Calculated properties

LDA gives a stack of MoS2, MoS2 and WS2 (bottom to top) in AbA BcB CaC stacking (site letters run upward, cations lowercase and anions uppercase, layers constrained to equal in-plane lattice constants) (remark: not checked against measurements) a lattice constant of 3.124 Å, an electrostatic potential step (vacuum above minus below) of -123.3 mV and an out-of-plane 2D polarization (positive upward) of -1.092 pC/m. rev-vdW-DF2 gives a pair of identically oriented H-MoTe2 monolayers gliding over each other from AbA BcB to AbA CaC stacking (2 GPa pressure applied perpendicular to the layers, first letter is the lowest site, anion sites in capitals) (remark: not checked against measurements) a lattice constant (fixed at the lone layer's) of 3.523 Å, a change in the electrostatic potential step (vacuum above minus below) of 169.7 mV, a switchable 2D polarization (half the magnitude of the change in the vertical dipole per area) of 0.751 pC/m, a 2D elastic constant C11 of one layer of 88.5 N/m and a 2D elastic constant C12 of one layer of 19.6 N/m.